Formula & Space group & Theory & ΔH$_{f}$ [eV/atom] \\
\hline
AgGaIBr3 & P1 & r2SCAN+rVV10 & -0.70 \\
La$_{2}$Mg$_{3}$Ag$_{9}$ & C222 & r2SCAN & -0.26 \\
monoclinic Cu3CeRb2F12 & Cm, No. 8 & r2SCAN & -2.70 \\
monoclinic UK3I2Br6 & C2/m, No. 12 & r2SCAN+U & -1.57 \\
Ca$_{8}$Ga$_{2}$Al & Immm & r2SCAN & -0.22 \\
Zr$_{2}$Ru & P4/mmm & r2SCAN & -0.46 \\
Co$_{6}$Zn$_{5}$Ge & P2/m & r2SCAN & 0.02 \\
Sr$_{2}$YCu$_{2}$CrO$_{8}$ & P4/mmm & r2SCAN+U & -2.33 \\
ZrNbNi$_{6}$ & P$\bar{6}$m2 & r2SCAN & -0.35 \\
Ti$_{4}$CrCo$_{3}$ & P4/mmm & r2SCAN & -0.29 \\
KNpF$_{5}$ & C2/c & r2SCAN+U & -3.67 \\
C$_{11}$H$_{9}$ClN$_{2}$ & P$\bar{1}$ & r2SCAN+rVV10 & -0.03 \\
CuAgSn & F$\bar{4}$3m & r2SCAN & 0.09 \\
Ca$_{2}$Au$_{4}$Ga$_{3}$Al & P$\bar{4}$m2 & r2SCAN & -0.63 \\
C10H9NO5S & P-1 & r2SCAN+rVV10 & -0.35 \\
Er$_{2}$P$_{3}$N$_{7}$ & P$\bar{4}$2$_{1}$m & r2SCAN & -1.34 \\
IrPd7Pt4 & P-3m1 & r2SCAN & -0.01 \\
V2Ni8As & C2/m & r2SCAN & -0.14 \\
Ca$_{2}$IrPd$_{3}$Si$_{4}$ & P$\bar{4}$m2 & r2SCAN & -0.81 \\
Ba$_{2}$InUO$_{6}$ & I4/m & r2SCAN+U & -3.11 \\
Y2Rh5Ga2Sb & P4/mbm & r2SCAN & -0.87 \\
SrYRh2Zn & Imm2 & r2SCAN & -0.55 \\
Mg$_{2}$CoIn & Cmcm & r2SCAN & 0.06 \\
Hf$_{2}$NiPdCu$_{2}$In$_{2}$ & P$\bar{4}$m2 & r2SCAN & -0.41 \\
BaMg$_{6}$Au$_{3}$ & P2$_{1}$/m & r2SCAN & -0.46 \\
HfTi2PdN & P4/mmm & r2SCAN & -1.09 \\
Cs2Ti(IO3)6 & R-3 & r2SCAN & -0.90 \\
TiV$_{3}$(PO$_{4}$)$_{6}$ & R3 & r2SCAN+U & -2.50 \\
Ca$_{5}$Ir$_{19}$Si$_{12}$ & P$\bar{6}$2m & r2SCAN & -0.89 \\
K$_{2}$CuBr$_{2}$Cl$_{2}$ & Fmmm & r2SCAN+U+rVV10 & -1.46 \\
TlPuO4 & P21/c & r2SCAN+U & -1.96 \\
Sc3Zn2 & P4/mmm & r2SCAN & -0.31 \\